| compound | symmetry | case | theory | result |
|---|---|---|---|---|
| ZrTiPd4 | Cmmm, orthorhombic | - | DFT-PBEsol | D(E) averaged from about 0.4 eV below to about 0.4 eV above E_F 0.622 states/eV per atom |
| CuNiZn2Ge | P2/m, monoclinic | periodic 1/1 multilayer | DFT (r2SCAN) | average distance from Ni to its 11 nearest neighbors 2.542 Å; average distance from Cu to its 11 nearest neighbors 2.559 Å |